DFT results

r²SCAN + spin-orbit coupling run on PbIF [P4/nmm] finished: valence-band spin splitting = 0.00 meV, k-linear spin-splitting coefficient of the valence band = 0.00 eV Å, conduction-band spin splitting Δ_c = 0.00 meV, spin-splitting coefficient α_CB = 0.00 eV Å
DFT (r2SCAN) run on CaTiN2 [R-3m, rhombohedral] finished: electron effective mass = 0.35 m₀
r²SCAN+U run on Fr2CeAgI6 [Fm-3m, cubic] finished: local magnetic moment on Ce = 1.03 μB
DFT (r2SCAN) run on IrPd2Pt [P4mm, tetragonal] finished: ρλ figure of merit along the worst transport axis = 7.32 ×10⁻¹⁶ Ω m², spin polarization of the current = -9 %
r²SCAN+rVV10 run on (N2H5)(H2PO4) [P212121, orthorhombic] finished: electron effective mass along c = 0.55 m₀, conduction-band effective mass along a = 0.63 m₀, electron effective mass along b = 1.4 m₀
DFT (r2SCAN) run on AgPtBr2F4 [C2/m, monoclinic] finished: formation energy = -1.09 eV/atom
r²SCAN+rVV10 run on TlTcHBr6 [P1] finished: electric field gradient V_zz at H = 0.59 ×10²¹ V/m², asymmetry parameter of the electric field gradient at H = 0.17, abs(C_Q) for H = 0.041 MHz, position of the highest-frequency peak in the hydrogen NQR spectrum = 0.033 MHz
DFT (r2SCAN) run on Pd9AgAl2 [P4/mmm, tetragonal] finished: PDOS(E_F) of palladium 4d orbitals per eV per atom of Pd = 0.86, PDOS(E_F) of silver 4d orbitals per eV per atom of Ag = 0.15, PDOS(E_F) of aluminum 3p orbitals per eV per atom of Al = 0.14
DFT (r2SCAN) run on CrNi5Cu2 [I4/mmm, tetragonal] finished: bulk modulus = 194 GPa
r²SCAN+rVV10 run on BaGeSe3 [P21/c] finished: electron eff. mass (4° off the (100) normal) = 0.38 m₀, electron m* at 4° relative to the c axis = 0.84 m₀, electron effective mass along b = 4.1 m₀
r²SCAN+U run on KLiMnO2 [C2/m, monoclinic] finished: slope of E_g versus pressure = 53.2 meV/GPa, theoretical volume deformation potential of the band gap a_V = -3.15 eV, theoretical V(∂E_g^dir/∂V) = -3.15 eV, log-log slope of magnetic moment versus volume = 0.09, bulk modulus = 59.2 GPa
DFT (r2SCAN) run on MnV2Se4 [C2/m, monoclinic] finished: Θ_CW = 157 K
DFT (r2SCAN) run on DyMgPd [P-62m, hexagonal] finished: unscreened Drude ħω_p = 3.48 eV, lowest bare plasma energy over all polarisations = 2.93 eV, lowest plasmon frequency = 11.83 eV, negative of the ratio of the real to the imaginary part of the permittivity at 633 nm = 0.55, opaque-surface solar absorptance α_sol = 35 %, luminous transmittance of a 10 nm thick film = 33 %
DFT (r2SCAN) run on Ta2NbW3Mo6 [Immm, orthorhombic] finished: average atomic basin volume of tantalum from Bader analysis = 14.7 Å^3, average atomic basin volume of niobium from Bader analysis = 14.0 Å^3, average atomic basin volume of tungsten from Bader analysis = 17.6 Å^3, average atomic basin volume of molybdenum from Bader analysis = 16.3 Å^3
r²SCAN + spin-orbit coupling run on Ba3In2O4S2 [I4/mmm, tetragonal] finished: valence-band spin splitting = 0.00 meV, k-linear spin-splitting coefficient of the valence band = 0.00 eV Å, conduction-band spin splitting Δ_c = 0.00 meV, spin-splitting coefficient α_CB = 0.00 eV Å
DFT (r2SCAN) run on Ni2IrPd [P4/mmm, tetragonal] finished: minimum Ni–Ir interatomic distance = 2.56 Å, minimum Ni–Pd interatomic distance = 2.63 Å
DFT (r2SCAN) run on CsSbF4 [Pbam, orthorhombic] finished: per-atom electron population of the occupied F(2p) states = 5.7, F 2p-band center vs. VBM (occupied states) = -3.14 eV
r²SCAN + spin-orbit coupling run on Cs4Ga5Al [C2, monoclinic] finished: SOC-corrected r2SCAN band gap = 0.38 eV
DFT (r2SCAN) run on CaYSc2Se4 [P2/m] finished: formation energy = -1.96 eV/atom
r²SCAN+rVV10 run on C12H14ClN5O4 [P-1] finished: electron effective mass = 14.00 m₀
r²SCAN+U run on Mg2TaVO6 [P21/m, monoclinic] finished: average spin moment per V atom including induced moments = 2 μB
r²SCAN + spin-orbit coupling run on Ca(H2SO4)2(HSO4)2 [P-1] finished: valence-band spin splitting = 0.00 meV, k-linear spin-splitting coefficient of the valence band = 0.00 eV Å, conduction-band spin splitting Δ_c = 0.00 meV, spin-splitting coefficient α_CB = 0.00 eV Å
DFT (r2SCAN) run on Ca3Au8Bi [R3m, rhombohedral] finished: ε′(633 nm) = -8.6, imaginary part of the dielectric function at 633 nm = 17
DFT (r2SCAN) run on CeNi5In [P63/mmc] finished: electronic density of states at the Fermi level N(E_F) = 0.93 per eV per atom